Simulation summary

Calculations on a Ge-on-Si substitution in 4H-carborundum (4H phase, 1×10^20 cm^-3 neutral defects on hexagonal Si sites, average over crystal directions) with PBEsol (partly with r²SCAN force constants) + T-matrix and Boltzmann transport (remark: the same calculation in r2SCAN missed its lab check) yield a 300 K lattice thermal conductivity with phonon MFPs boundary-limited to 20 nm of 25.8 W/(m·K), a 300 K lattice thermal conductivity with phonon MFPs boundary-limited to 100 nm of 56.8 W/(m·K) and a 300 K lattice thermal conductivity with phonon MFPs boundary-limited to 1000 nm of 107 W/(m·K).
Calculations on an Ir-on-Al substitution in α-aluminum(III) oxide (neutral defects, 1 × 10²⁰ cm⁻³, directionally averaged) with PBEsol (partly with r²SCAN force constants) + T-matrix and Boltzmann transport (remark: the same calculation in r2SCAN missed its lab check) yield a lattice thermal conductivity at 300 K with defect scattering from the mass difference only of 25.8 W/(m·K) and a lattice thermal conductivity κL at 300 K including only the force-constant perturbation of the defect of 33.0 W/(m·K).
With HSE06 (partly with r²SCAN force constants) + T-matrix and Boltzmann transport, we obtain for substitutional Ta in α-germanium (charge state -1, 2 unpaired electrons, free-carrier scattering neglected) (remark: the same calculation in r2SCAN missed its lab check on dopants that give free carriers; leaves out scattering by the defect's spin or reorientation; from a small supercell, whose images affect the defect strongly) a lattice contribution to the thermal conductivity at 300 K with 1 × 10¹⁷ defects per cm³ of 66.3 W/(m·K), a phonon thermal conductivity at 300 K and a defect density of 1 × 10¹⁸ cm⁻³ of 64.8 W/(m·K), a kL (300 K, defect conc. 1e19 cm⁻³) of 56.4 W/(m·K), a phononic thermal conductivity at 300 K with 1 × 10²⁰ defects per cubic centimeter of 35.6 W/(m·K) and a lattice part of the thermal conductivity at 300 K with 1 × 10²¹ defects per cm³ of 13.7 W/(m·K).
With HSE06 (partly with r²SCAN force constants) + T-matrix and Boltzmann transport, we obtain for a Pt-on-Al substitution in wurtzite aluminium nitride (q = -3, Pt relaxed off-site, no electron–phonon scattering, defect density 1e20 cm⁻³) (remark: the same calculation in r2SCAN missed its lab check on dopants that give free carriers; the defect's scattering is probably a little low) a κL (⊥ c, 300 K) of 74.8 W/(m·K) and a lattice thermal conductivity along the c axis at 300 K of 84.5 W/(m·K).
With PBEsol (partly with r²SCAN force constants) + T-matrix and Boltzmann transport, we obtain for a Se-on-O substitution in IGZO in No. 160 (1×10^20 uncharged defects per cm³ at O positions with 1 Ga and 3 Zn in the first shell, ordered lattice, mean over all directions) (remark: the same calculation in r2SCAN missed its lab check; the real, disordered material conducts heat much less well) a lattice thermal conductivity at 300 K with defect scattering from the mass difference only of 21.5 W/(m·K) and a lattice thermal conductivity κL at 300 K including only the force-constant perturbation of the defect of 19.8 W/(m·K).
Calculations on a Mo-on-Ga substitution in zinc blende gallium monoarsenide (charge state +1, 2 unpaired electrons, free-carrier scattering neglected, defect concentration 1 × 10²⁰ cm⁻³) with r²SCAN + T-matrix and Boltzmann transport (remark: this method missed its lab check on dopants that give free carriers; the defect's scattering is probably a little low; leaves out scattering by the defect's spin or reorientation) yield a 300 K lattice thermal conductivity with phonon MFPs boundary-limited to 20 nm of 6.10 W/(m·K), a 300 K lattice thermal conductivity with phonon MFPs boundary-limited to 100 nm of 12.8 W/(m·K) and a 300 K lattice thermal conductivity with phonon MFPs boundary-limited to 1000 nm of 23.2 W/(m·K).
Calculations on substitutional H in cubic diamond (carbon) (neutral, off-center H, 1 unpaired electron) with HSE06 (partly with r²SCAN force constants) + T-matrix and Boltzmann transport (remark: the same calculation in r2SCAN missed its lab check; leaves out scattering by the defect's spin or reorientation; rough, as it's largely extrapolated to long waves; from a small supercell, whose images affect the defect strongly) yield a lattice part of the thermal conductivity at 300 K with 1 × 10²¹ defects per cm³ of 265 W/(m·K).
With HSE06 (partly with r²SCAN force constants) + T-matrix and Boltzmann transport, we obtain for substitutional Sc in elemental silicon-I (q = +1, Sc relaxed off-site, no electron–phonon scattering) (remark: the same calculation in r2SCAN missed its lab check on dopants that give free carriers; rough, as it's largely extrapolated to long waves; rough, as its electronic state depends on the k-points; rough, as it relaxed to another structure than r2SCAN's; that move may be an artifact of one k-point; rough, as its distortion may be an artifact of one k-point) a lattice part of the thermal conductivity at 300 K with 1 × 10²¹ defects per cm³ of 16.5 W/(m·K).
Calculations on a Ba-on-Ga substitution in wurtzite gallium mononitride in No. 186 (charge state -1, free-carrier scattering neglected, defect concentration 1 × 10²⁰ cm⁻³, directionally averaged) with PBEsol (partly with r²SCAN force constants) + T-matrix and Boltzmann transport (remark: the same calculation in r2SCAN missed its lab check on dopants that give free carriers; the defect's scattering is probably a little low; from a small supercell, whose images affect the defect strongly) yield a lattice thermal conductivity κL at 300 K including only the force-constant perturbation of the defect of 90.2 W/(m·K).
With r²SCAN + T-matrix and Boltzmann transport, we obtain for a Co-on-Ga substitution in zinc blende gallium monophosphide in No. 216 (charge state -1, 3 unpaired electrons, free-carrier scattering neglected, defect concentration 1 × 10²⁰ cm⁻³) (remark: this method missed its lab check on dopants that give free carriers; the defect's scattering is probably a little low; leaves out scattering by the defect's spin or reorientation; the change in the bonds probably reaches beyond the atoms calculated) a lattice thermal conductivity κL at 300 K including only the force-constant perturbation of the defect of 89.6 W/(m·K).
With PBEsol (partly with r²SCAN force constants) + T-matrix and Boltzmann transport, we obtain for an O interstitial in beta-trisilicon tetranitride (charge state -2, free-carrier scattering neglected, defect concentration 1 × 10²⁰ cm⁻³, directionally averaged) (remark: the same calculation in r2SCAN missed its lab check on dopants that give free carriers; the defect's scattering is probably a little low; this method makes the pure crystal's conductivity far too high) a 300 K lattice thermal conductivity with phonon MFPs boundary-limited to 20 nm of 16.9 W/(m·K), a 300 K lattice thermal conductivity with phonon MFPs boundary-limited to 100 nm of 33.2 W/(m·K) and a 300 K lattice thermal conductivity with phonon MFPs boundary-limited to 1000 nm of 61.1 W/(m·K).
With r²SCAN + T-matrix and Boltzmann transport, we obtain for C on Si's site in zinc-blende GeSi in F-43m (ordered model, neutral, 1e20 defects/cm³) (remark: this method missed its lab check; the real, disordered material conducts heat much less well) a 300 K lattice thermal conductivity with phonon MFPs boundary-limited to 20 nm of 8.61 W/(m·K), a 300 K lattice thermal conductivity with phonon MFPs boundary-limited to 100 nm of 20.4 W/(m·K) and a 300 K lattice thermal conductivity with phonon MFPs boundary-limited to 1000 nm of 47.6 W/(m·K).
With r²SCAN + T-matrix and Boltzmann transport, we obtain for a C-on-B substitution in zinc blende boron nitride (1×10²⁰ cm⁻³ of defects in the +1 charge state, neglecting phonon-carrier scattering) (remark: this method missed its lab check on dopants that give free carriers) a lattice thermal conductivity at 300 K with defect scattering from the mass difference only of 811 W/(m·K).
Calculations on a Zn-on-Ga substitution in monoclinic gallium sesquioxide (Ga lattice site with tetrahedral coordination, defect charge -1, mean over crystal directions, ignoring scattering by mobile carriers) with PBEsol (partly with r²SCAN force constants) + T-matrix and Boltzmann transport (remark: the same calculation in r2SCAN missed its lab check on dopants that give free carriers; the defect's scattering is probably a little low) yield a lattice contribution to the thermal conductivity at 300 K with 1 × 10¹⁷ defects per cm³ of 17.0 W/(m·K), a phonon thermal conductivity at 300 K and a defect density of 1 × 10¹⁸ cm⁻³ of 17.0 W/(m·K), a kL (300 K, defect conc. 1e19 cm⁻³) of 16.9 W/(m·K), a phononic thermal conductivity at 300 K with 1 × 10²⁰ defects per cubic centimeter of 16.1 W/(m·K) and a lattice part of the thermal conductivity at 300 K with 1 × 10²¹ defects per cm³ of 12.2 W/(m·K).
Calculations on a Ta-on-In substitution in cubic diindium trioxide (In site with C2 symmetry, charge state +2, free-carrier scattering neglected, defect concentration 1 × 10²⁰ cm⁻³) with r²SCAN + T-matrix and Boltzmann transport (remark: this method missed its lab check on dopants that give free carriers; the defect's scattering is probably a little low) yield a lattice thermal conductivity κL at 300 K including only the force-constant perturbation of the defect of 12.5 W/(m·K).